Computed values

Q: What does r2SCAN meta-GGA give for Mg<sub>17</sub>CuAl<sub>11</sub> (No. 8)?
A: The Cu–Al nearest-neighbor distance is 2.53 Å, the nearest-neighbour Al–Al distance is 2.66 Å, the Mg–Cu nearest-neighbor distance is 2.83 Å, the Mg–Al nearest-neighbor distance is 2.86 Å and the nearest-neighbour Mg–Mg distance is 2.98 Å.

Q: What does r2SCAN meta-GGA give for Sc<sub>4</sub>GaN<sub>2</sub>S (No. 187)?
A: The Re ε<sub>r</sub> at 633 nm wavelength is 4.6 and the imaginary part of the dielectric constant at a wavelength of 633 nm is 9.2.

Q: What does r2SCAN meta-GGA give for Mn<sub>3</sub>GaC (No. 221)?
A: The max. atomic-sphere spin moment m<sub>s</sub> is 3.07 μB.
When Mn3GaC (Pm-3m) is measured, the ordered moment is 1.8 μB (cubic perovskite type, for Mn, 4.2 K, antiferromagnetic state, neutron diffraction).

Task: estimate the r2SCAN shifted to the HSE06 gap + SOC result for Na<sub>3</sub>Ac<sub>2</sub>BiS<sub>6</sub> (No. 12).
Answer: direct-transition absorption onset at α = 1 × 10⁴ cm⁻¹ 3.01 eV, calculated optical absorption onset relative to E<sub>g</sub> 0.11 eV, direct-transition absorption onset at α = 10 × 10⁴ cm⁻¹ 3.07 eV, α at 589 nm (direct transitions only) 0.00 per μm and ideal PCE at 0.5 μm absorber thickness (direct transitions only) 4.3 %